First-principles data

Formula; Space group; Case; Functional; Remark; Substitution energy [eV]
orthorhombic AlCu4Ca2Ge3; C222, #21; Co on the Cu site (site 2 of 3), 1 out of 12; DFT (PBEsol); -; -0.01
orthorhombic GaSr4Si3; Pmm2, #25; Al on the Ga site, 1 out of 4; DFT (PBEsol); -; 0.48
B2 AlRu; -; vanadium on the Ru site, 1 out of 16; r2SCAN+SOC; doubtful: it includes the strain energy of another functional's geometry; 0.56
CdZn5S2Se4; P1; Ag substituting for Zn (site 5 of 5), 1 in 10; HSE06 hybrid DFT; doubtful: it includes the strain energy of another functional's geometry; 2.51
tetragonal Al5CuHf; P4/mmm, #123; Mn on the Cu site, 1 out of 4; r2SCAN+rVV10; -; -0.87
hexagonal WC; P-6m2, #187; Sc on the W site, 1 out of 18; BEEF-vdW; -; 1.69
HfVS4; P-3m1; Ti substituting for V, 1 in 6; r2SCAN+D3(BJ); -; -1.62
Ir3Co; P-6m2; Ni substituting for Ir (next to 12 Ir), 1 in 27; r2SCAN meta-GGA; -; -0.12
NaInP; C2/m; Si substituting for P, 1 in 12; AM05; doubtful: it includes the strain energy of another functional's geometry; 1.44
trigonal Pb2Ti6O; P-3m1, #164; In on the Pb site, 1 out of 6; HSE06 hybrid DFT; doubtful: it includes the strain energy of another functional's geometry; -0.30
Pt2PdAl; Fmmm; Sn substituting for Al, 1 in 8; HSE06 hybrid DFT; -; 1.13
trigonal RuTiP; P31m, #157; S on the P site (next to 6 Ru and 3 Ti), 1 out of 9; HSE06 hybrid DFT; -; 1.30
hexagonal NiMoAs; P-62m, #189; Pb on the As site (3-fold site), 1 out of 9; HSE06 hybrid DFT; -; 2.99
NbZr2Se6; -; As on the Se site (next to 1 Nb and 2 Zr) in a sheet, 1 out of 18; MS0; doubtful: it includes the strain energy of another functional's geometry; 1.30
In4Se3S; P63mc; As substituting for S, 1 in 6; PET-OMat-S (machine-learned potential); doubtful: it includes the strain energy of another functional's geometry; 1.35
trigonal ZnPbS2; P3m1, #156; Se on the S site (site 4 of 4), 1 out of 16; r2SCAN+rVV10; -; 0.05
1T-PtSe2; -; Sc on the Pt site, 1 out of 9; PET-OMat-S (machine-learned potential); doubtful: it includes the strain energy of another functional's geometry; -1.85
orthorhombic Cu5Ag2Ni; Pmmm, #47; Li on the Cu site (next to 2 Ag and 10 Cu), 1 out of 20; DFT (PBEsol); -; -0.30
rhombohedral Pd3RhAs8; R-3, #148; In on the Pd site, 1 out of 6; r2SCAN meta-GGA; -; 1.36
tetragonal TaY4N5; I4, #79; As on the N site (6-fold site), 1 out of 20; DFT (PBEsol); -; 3.46
chalcopyrite CdSiAs2; I-42d; Pd substituting for Si, 1 in 8; r2SCAN+rVV10; -; 1.70
monoclinic Sn2TaHfS8; C2/m, #12; Bi on the Sn site, 1 out of 4; rev-vdW-DF2; doubtful: it includes the strain energy of another functional's geometry; 1.13
cubic AlZnCuSc; F-43m, #216; Mn on the Sc site, 1 out of 8; HSE06 hybrid DFT; doubtful: it includes the strain energy of another functional's geometry; 1.48
orthorhombic NiCo4Fe3B4; Amm2, #38; Cu on the Co site (next to 4 B, 2 Co and 9 Fe), 1 out of 12; MACE-MPA-0 (machine-learned potential); -; 0.82
rhombohedral Ti8SiC3; R-3m, #166; Hf on the Ti site (3-fold site), 1 out of 16; MS-B86bl; doubtful: it includes the strain energy of another functional's geometry; -0.41
K2TaSnO6; Fm-3m; Ge substituting for Sn, 1 in 4; OFR2; doubtful: it includes the strain energy of another functional's geometry; 0.67
montroydite (HgO); Pnma; Bi substituting for Hg, 1 in 16; MS-PBEl; doubtful: it includes the strain energy of another functional's geometry; -0.49
tetragonal Ag2La5Sb; I4/mcm, #140; Li on the Ag site, 1 out of 8; r2SCAN meta-GGA; -; 0.80
hexagonal MoN; P63/mmc, #194; Ta on the Mo site (site 2 of 2), 1 out of 16; r2SCAN+SOC; doubtful: it includes the strain energy of another functional's geometry; -1.91
Pt2Al3; P-3m1; W substituting for Al (11-fold site), 1 in 27; r2SCAN meta-GGA; -; 3.55
monoclinic TlKTe5; Cm, #8; Hg on the Tl site, 1 out of 4; DFT (PBEsol); -; 0.76
alpha-ZrBaP2O8; C2/m, #12; Cl on the O site (site 2 of 3), 1 out of 32; HSE06 hybrid DFT; -; 4.63